Q: What does PBEsol give for diffusion of the interstitial F along the (011) twin boundary in MnP-type NiSi (remark: not checked against measurements; some host atoms leave their sites in the lowest form; a path might leave an antisite behind)?
A: The lowest-direction migration energy relative to bulk is 0.23 eV and the migration barrier in the easiest direction minus the bulk's, plus the segregation energy is -0.40 eV.